DFT results

Task: estimate the DFT (r2SCAN) result for orthorhombic PtPd<sub>3</sub>Ca<sub>3</sub> [Cmcm].
Answer: D(E<sub>F</sub>) with spin-orbit interaction 0.42 per eV per atom

Task: estimate the DFT (r2SCAN) result for Ce2NbReN6 [P21/c].
Answer: absorptive part ε<sub>2</sub> of the interband dielectric function averaged from 800 to 2500 nm 18

Q: What does r2SCAN+U give for tetragonal InNiLiF<sub>6</sub> [P4<sub>2</sub>nm]?
A: The magnitude of the Ni quadrupole coupling constant is 3.13 MHz, the Ni NQR frequency ν<sub>NQR</sub> (highest line) is 1.58 MHz, the V<sub>zz</sub>(In) is 4.77 ×10²¹ V/m², the EFG asymmetry parameter η at the In site is 0.77, the magnitude of the In quadrupole coupling constant is 89.1 MHz and the In NQR frequency ν<sub>NQR</sub> (highest line) is 14.1 MHz.

Task: estimate the DFT (r2SCAN) result for cubic NbYRa<sub>2</sub>O<sub>6</sub> [Fm-3m].
Answer: avg. Bader charge (Ra) 1.61 e, avg. Bader charge (Y) 2.21 e, avg. Bader charge (Nb) 2.85 e and avg. Bader charge (O) -1.38 e

Q: What does DFT (r2SCAN) give for LaNb2O6 [C2/m]?
A: The spectral reflectance R(λ) at 450 nm is 9 %, the spectral reflectance R(λ) at 550 nm is 12 %, the spectral reflectance R(λ) at 633 nm is 16 % and the spectral reflectance R(λ) at 650 nm is 16 %.

Q: What does r2SCAN+rVV10 shifted to the HSE06 gap give for rhombohedral Sr<sub>2</sub>LiRbBr<sub>6</sub> [R3]?
A: The lowest photon energy with direct absorption coefficient α<sub>dir</sub> ≥ 1 μm⁻¹ is 5.76 eV, the theoretical onset–gap separation (E<sub>onset</sub> − E<sub>gap</sub>) is 0.03 eV, the lowest photon energy with direct absorption coefficient α<sub>dir</sub> ≥ 10 μm⁻¹ is 6.57 eV, the 589 nm absorption coefficient due to k-conserving transitions is 0.00 per μm and the limiting efficiency of a 0.5-micrometre-thick solar cell based on the direct absorption spectrum is 0.0 %.

Task: estimate the r2SCAN+U result for SrMg30NiO32 [P4/mmm].
Answer: site-resolved magnetic moment (Ni) 1.69 μB

Task: estimate the DFT (r2SCAN) result for IrCuZnGa [F-43m].
Answer: V/N 13.4 Å^3/atom